DFT results

Task: estimate the r²SCAN result for substitutional Hf on the Ti site in GaTi2N in #194 (substitution level 1/16).
Answer: a-axis length 3.013 Å, lattice constant c 13.30 Å, average distance from the dopant site to its 3 nearest neighbors 2.175 Å and relative change in mean atomic volume 1.322 %

Q: What does LDA give for a sheet of TlCrO2Cl2 in Pmm2 (1 layer)?
A: The maximum local spin moment is 2.948 Bohr magnetons.

Q: What does r²SCAN give for a neutral Mg-on-Sr antisite in SrMgPd5P2 in P4/mmm (36-atom cell, from the pure elements)?
A: The formation energy E_f is 1.58 eV.

Task: estimate the LDA (VWN) result for NbIr2 in I41/amd.
Answer: near-Fermi-level density of states (DOS, window half-width ≈ 0.4 eV) 0.621 states/eV per atom

Task: estimate the PET-OMat-S (machine-learned potential) result for V5Cr in Cmmm (remark: without LO-TO splitting).
Answer: highest phonon wavenumber at q = 0 (without LO–TO splitting) 285 1/cm

Q: What does GGA-PBEsol give for a neutral missing Cl atom in PdRb2Br4Cl2 in #139 (supercell size: 36 atoms, reference: pure elements)?
A: The formation energy E_f is 1.23 eV.

Task: estimate the HSE result for a neutral missing Ca atom in InPdCa2 in #123 (supercell size: 32 atoms, reference: pure elements) (remark: doubtful: it includes the strain energy of another functional's geometry).
Answer: formation energy E_f 1.02 eV

Q: What does r²SCAN+SOC give for neutral H in an interstitial position in Mo2V in #139 (supercell of 27 atoms, under molybdenum-rich conditions) (remark: doubtful: it includes the strain energy of another functional's geometry)?
A: The formation energy E_f is 0.12 eV.

Task: estimate the r²SCAN+SOC result for the (11-20) face of MoTiC in #160 (9.1 Å slab).
Answer: electron work function 3.31 eV

Q: What does PET-OMAD-S (machine-learned potential) give for Zr4CSb2As in #164?
A: The C44 is 111.1 GPa, the Poisson's ratio from the Hill-averaged bulk and shear moduli is 0.280, the polycrystalline P-wave velocity is 5.348 km/s, the transverse wave speed c_T in a polycrystalline solid is 2.954 km/s and the Debye temperature from elastic constants is 364.4 K.

Task: estimate the BEEF-vdW result for the (11-20) face of Y2Cu2GeSn in #156 (8.7 Å slab) (remark: doubtful: it includes the strain energy of another functional's geometry).
Answer: specific surface energy 1.30 J/m2

Q: What does r²SCAN give for BiSnAg8Ba4As6 in #121?
A: The ΔH_mix relative to Ba2Ag4BiAs3 (P-4m2) and Ba2Ag4SnAs3 (P-4m2) is 1.943 meV per atom.

Task: estimate the LDA result for the (110) face of Ni4Ir in #87 (11.9 Å slab) (remark: doubtful: the smearing may have much effect on the result).
Answer: spin polarisation near the Fermi level -1.33 % and maximum local spin moment 0.058 Bohr magnetons

Task: estimate the r²SCAN+SOC result for the (101) face of V2La3N6 in #139 (3.8 Å slab) (remark: doubtful: it includes the strain energy of another functional's geometry).
Answer: specific surface energy 1.24 J/m2

Q: What does LDA give for the (110) face of Al4RuSc5 in #123 (9.3 Å slab)?
A: The electron work function is 3.44 eV.

Task: estimate the HSE12s result for substitutional Pd on the Cu site (next to 6 Ag and 6 Cu) in Cu7Ag2 in #148 (substitution level 1/28).
Answer: near-Fermi-level density of states (DOS, window half-width ≈ 0.4 eV) 0.229 states/eV per atom

Task: estimate the GGA-PBEsol result for the (100) face of NbScSi in #129 (9.6 Å slab).
Answer: specific surface energy 2.16 J/m2

Task: estimate the r²SCAN result for Zn4PdAg3Ba2 in #21.
Answer: average distance between Pd and its 4 nearest neighbours 2.584 Å

Q: What does r²SCAN give for substitutional Te on the I site in TaCs2I6 in #225 (substitution level 1/24)?
A: The a-axis length is 11.66 Å, the d_avg (doped site to nearest atom) is 2.546 Å and the relative change in mean atomic volume is 0.108 %.

Task: estimate the r²SCAN+rVV10 result for the (10-10) face of CoV2BaO8 in #147 (13.4 Å slab).
Answer: magnetization M 0.30 μ_B/atom

Q: What does r²SCAN give for substitutional Cd on the Au site in Cu2AuSbS4 in #121 (substitution level 1/4)?
A: The substitution energy is -1.22 eV.

Q: What does r²SCAN give for neutral Cu in an interstitial position in OsRb2F6 in #164 (supercell size: 27 atoms, reference: pure elements) (remark: doubtful: the cell's symmetry or starting geometry may have kept it from a lower structure)?
A: The formation energy E_f is 2.30 eV.

Task: estimate the PBEsol+SOC result for the (101) face of Co2PrB2 in #139 (9.9 Å slab).
Answer: magnetization M 0.42 μ_B/atom

Task: estimate the r²SCAN+D3(BJ) result for a freestanding sheet of titanium diselenide in #166 (1L nanosheet).
Answer: mean nearest-neighbor separation 2.549 Å, thickness between the outermost atoms 3.048 Å and a-axis length 3.539 Å